Calculated properties

- Na5LiO6 (space group R32, #155): HSE formation energy -1.05 eV/atom